Calculated properties

* Fm-3m ScN(100) on F-43m GaP(110): r2SCAN+rVV10 work of separation 0.554 J/m², shortest distance across 2.04 Å, interface dipole -1.25 eV
* cubic NdMg<sub>2</sub>(100)/cubic hafnium nitride (100) interface: r2SCAN+rVV10 work of separation 2.06 J/m², shortest distance across 2.28 Å, contact potential 0.936 eV
* tetragonal Mn<sub>2</sub>Au(103)/orthorhombic Ta<sub>5</sub>B<sub>6</sub>(010) interface: r2SCAN+rVV10 shortest distance across 1.97 Å
* Pm-3m CsCl(110) on P21/c As2S3(010): r2SCAN+rVV10 with HSE06 band edges valence offset (film less substrate) -0.732 eV, conduction offset (film less substrate) 3.15 eV
* cubic strontium titanate (100)/trigonal CaZn<sub>2</sub>P<sub>2</sub>(10-11) interface: r2SCAN+rVV10 work of separation 1.17 J/m², shortest distance across 2.14 Å, interface dipole -0.148 eV
* Fm-3m Ag(100) on F-43m ZrCoBi(100): r2SCAN+rVV10 (remark: this method failed a lab check: work of separation) work of separation 1.92 J/m²
* LaOBr on Mo0.75W0.25Te2: r2SCAN+rVV10 binding energy 12.7 meV/Å², spacing 3.71 Å, interface dipole -0.0742 eV
* cubic NdZn(110)/trigonal SrMg<sub>2</sub>N<sub>2</sub>(10-11) interface: r2SCAN+rVV10 (remark: this method failed a lab check: work of separation) work of separation 1.01 J/m²
* cubic rubidium oxide (110) on cubic strontium titanate (110): r2SCAN+rVV10 with HSE06 band edges valence offset (film less substrate) 2.39 eV, conduction offset (film less substrate) 1.80 eV
* orthorhombic zirconium disilicide (010)/orthorhombic indium monosulfide (100) interface: r2SCAN+rVV10 (remark: this method failed a lab check: work of separation) work of separation 0.972 J/m²
* orthorhombic germanium selenide (100) on tetragonal tellurium dioxide (110), lattice match 2: r2SCAN+rVV10 with HSE06 band edges valence offset (film less substrate) 1.23 eV, conduction offset (film less substrate) -1.56 eV
* β-(Al<sub>x</sub>Ga<sub>1−x</sub>)<sub>2</sub>O<sub>3</sub> (x = 0.625)/β-(Al<sub>x</sub>Ga<sub>1−x</sub>)<sub>2</sub>O<sub>3</sub> (x = 0.25) interface on β-Al<sub>1.25</sub>Ga<sub>0.75</sub>O<sub>3</sub>(−201): a dielectric-dependent hybrid + SOC (remark: this method failed a lab check: barrier for holes) hole barrier from the first layer into the second -0.255 eV
* hexagonal molybdenum phosphide (10-10)/orthorhombic ScAlN<sub>2</sub>(010) [wurtzite (10-10)] interface: r2SCAN+rVV10 shortest distance across 1.80 Å, interface dipole 4.08 eV
* orthorhombic tin tungstate (010) on 4H silicon carbide (11-20): r2SCAN+rVV10 with HSE06 band edges valence offset (film less substrate) 0.636 eV, conduction offset (film less substrate) -0.727 eV
* Fm-3m Al(111) on P-3m1 Ba5Ta4O15(0001), fit 2: r2SCAN+rVV10 shortest distance across 1.81 Å, interface dipole 1.78 eV
* cubic nickel monoaluminide (111)/rhombohedral chromium germanium telluride (0001) interface: r2SCAN+rVV10 shortest distance across 2.45 Å, interface dipole -0.271 eV
* tetragonal barium molybdate (001)/cubic strontium titanate (100) interface: r2SCAN+rVV10 work of separation 1.19 J/m², shortest distance across 2.16 Å, interface dipole -0.515 eV
* Fm-3m CaO(100) on Pnma BaBr2(100): r2SCAN+rVV10 with HSE06 band edges valence offset (film less substrate) 2.22 eV, conduction offset (film less substrate) 2.34 eV
* cubic vanadium dihydride (111)/monoclinic zinc pyrovanadate (021) interface: r2SCAN+rVV10 (remark: this method failed a lab check: work of separation) work of separation 1.02 J/m²
* Al<sub>0.875</sub>Ga<sub>0.125</sub>As<sub>0.5</sub>Sb<sub>0.5</sub>/In<sub>0.75</sub>Al<sub>0.0625</sub>Ga<sub>0.1875</sub>As interface on InP(001): HSE06 + SOC electron barrier from the first layer into the second -0.973 eV, hole barrier from the first layer into the second -0.0266 eV, computed first layer's gap 1.56 eV, computed second layer's gap 0.558 eV
* Fm-3m Co(110) on F-43m AlSb(110): r2SCAN+rVV10 (remark: this method failed a lab check: work of separation) work of separation 2.69 J/m²
* Ge/Al0.125Ga0.875As on Ge(110): HSE06 + SOC hole barrier from the first layer into the second 0.673 eV, computed first layer's gap 0.716 eV, computed second layer's gap 1.44 eV
* orthorhombic BaCu<sub>2</sub>S<sub>2</sub>(001)/tetragonal InGaAs<sub>2</sub>(100) [zincblende (110)] interface: r2SCAN+rVV10 work of separation 0.966 J/m², shortest distance across 2.32 Å, interface dipole 0.0864 eV
* titanium monosilicide/silicon(100) contact: r²SCAN interface energy 1.55 J/m²